First-principles data

Calculations on gaseous Ga(NCO) (name: (isocyanato)gallium) with ωB97M-V without VV10//ωB97X-D3(BJ) (remark: not checked against measurements) yield an isotropic static electronic polarizability of 8.12 Å³. Calculations on SiH/Ru(0001) (surface cell area 1.02 nm²) with rev-vdW-DF2 (remark: lies above a mixture of thinner and denser layers in rev-vdW-DF2) yield a WF at 3.9 per nm² of 4.83 eV and a mean net charge per adsorbate from Bader analysis, coverage 3.9 per nm² of 0.46 e. With r2SCAN+rVV10, we obtain for a fully strained (unrelaxed in-plane) epitaxial W layer on Zn(0001) (3 ML coverage) a work function of 5.70 eV, a minimum interatomic distance between the first monolayer and substrate Zn of 2.81 Å, a q_Bader per atom (first layer) of 0.03 e, an abs(ms) per atom in the topmost layer, Hirshfeld partitioning of 0.00 μB and a top-layer d-band center, εd − EF of 0.03 eV. Calculations on the reaction C5H7O2* + H* → Hacac at a full inhibitor layer of acetylacetone (enol) (bound by Hacac + NH2* → C5H7O2* + NH3; 3.4 per nm²) on amorphous Si3N4 with 4.3 NH2 and 4.3 NH per nm² (1.16 nm² cell) with transition-state theory on optB88-vdW//r2SCAN+rVV10 (remark: r2SCAN+rVV10 missed its lab check on layers' densities and losses; a higher saddle may lie on the way; from a constrained structure, not a true saddle; its edge-sharing tetrahedra may be unusually reactive; one patch of a glass that a learned potential made; the slab has a lower form; with estimated vibrations) yield a kB T² d ln k_fwd/dT at 250 °C of 3.80 eV and a lg(k_forward/s⁻¹) at 250 °C of -23.2. Calculations on ZnO (space group P6_3mc) doped with 5.9×10²⁰ cm⁻³ of Al replacing 1.39% of the Zn atoms (periodic neutral impurities, r2SCAN lattice of the undoped host, spin-orbit coupling neglected) with r2SCAN (remark: the same calculation in HSE06 missed its lab check) yield a Drude effective mass in the c direction of the dopant-free host with the same number of electrons in rigid bands of 0.385 m_0 and a free-carrier optical mass for light polarized perpendicular to c (rigid-band host, equal electron concentration) of 0.401 m_0. Calculations on a threefold-coordinated As with a dangling bond, bonded to one As, one Ga and one In, near the interface of Al₂O₃ on the As-terminated In₀.₅Ga₀.₅As(001) surface (1.4 Å into the In0.5Ga0.5As from interface 2, the lower As-terminated (001) face of In0.5Ga0.5As against Al2O3, total charge 0, reaction: among the atoms of As• + H2O, a step that breaks O-H and forms As-H) with r2SCAN (remark: one path at one site in one model; the reactants have a lower arrangement; not checked against measurements) yield an energy of the final state relative to the initial state of -0.12 eV. With LDA, we obtain for wurtzite GaN with Mg on 8.33% of the cation sites and Ti on 8.33% of the cation sites ((0001) film at -2% biaxial strain, one quasi-random Ga40Mg4Ti4N48 cell) (remark: not checked against measurements) a k_t² of 1.3 %. Calculations on a free-standing [111] nanowire (d = 0.45 nm) of Al (aluminum) (Fm3̄m, cubic) (7 atoms/cell) with PBEsol on rescaled r2SCAN geometries (remark: this method missed its lab check on elements' work functions; may not be converged in k-points) yield a work function of 4.40 eV. Calculations on a Zn atom (bonded to 4 O at 1.94 to 2.11 Å) in amorphous In-Ga-Zn-O (In:Ga:Zn = 5:1:3) (defect-free, melt-quenched sample 3) with r2SCAN with semicore states (remark: such values missed their lab check; a learned potential made the glass) yield a QCC C_Q for Zn-67 of 14.5 MHz. With r2SCAN+rVV10, we obtain for a slab model of the orthorhombic Pbcn HfO₂ (001) surface (free-standing, 4 cation layers) (orientation given in the axes of a 4.9 × 5.7 × 5.2 Å cell, both faces clean) (remark: not checked against measurements) an average bond distance in metal layer 1 counting inward from the surface (mean of top and bottom) of 2.018 Å and an average bond distance in metal layer 2 counting inward from the surface (mean of top and bottom) of 2.077 Å. Calculations on a pair of neutral Cl and K atoms in vacuum (most stable electronic state found, E = 0 for the dissociated atoms) with scalar-relativistic PBE0 (remark: not checked against measurements) yield a V(r = 0.45 Å) of 1018.2 eV, a V(r = 0.5 Å) of 769.1 eV, a V(r = 0.6 Å) of 472.0 eV, a V(r = 0.7 Å) of 311.9 eV, a V(r = 0.8 Å) of 207.0 eV and a V(r = 0.9 Å) of 134.3 eV. Calculations on the dissociation of an isolated ZrF₂Cl₂ molecule into ZrFCl₂ and F⁻ upon capture of a free electron with B2GP-PLYP-D3(BJ)//ωB97X-D3(BJ) (remark: not checked against measurements) yield a thermochemical threshold at 0 K of 3.20 eV. Calculations on H on Se's site in free-standing monolayer 2H-WSe2 with rev-vdW-DF2 (remark: such values missed their lab check) yield a (+1/0) donor level above the valence band of 0.37 eV, a donor ionization energy (+1/0) of 1.23 eV, a vacuum-aligned ε(+1/0) of -4.94 eV, an acceptor ionization energy (0/−1) of 1.23 eV, a (0/−1) acceptor level below the conduction band of 0.37 eV and a vacuum-aligned ε(0/-1) of -4.09 eV. Calculations on the F_O defect in a-In-Ga-O (In/Ga = 3/1) (site-averaged, EF at the CBM, relative to ½F₂ and ½O₂) with DD-PBE0 (remark: a learned potential made the glass; not checked against measurements; some sites trap no further electrons; some of its traps are shallow in r2SCAN, and may ionise in a larger cell) yield an energy of formation for charge state -1 of 1.22 eV. Calculations on monoclinic (P21/c) ZrO2 with La on 6.25% of the cation sites and V on 6.25% of the cation sites (stress-free, one quasi-random Zr28La2V2O64 cell) with r2SCAN+rVV10 yield a density of 5.736 g/cm3 and an effective polar-mode frequency of 324 cm^-1. Calculations on the Zn(Mo) defect in rhombohedral molybdenum disulfide with HSE06 yield an acceptor ionization energy (0/−1) of 0.17 eV, a (0/−1) acceptor level below the conduction band of 1.16 eV, a (−1/−2) double acceptor level above the valence band of 0.85 eV and a (−1/−2) double acceptor level below the conduction band of 0.48 eV.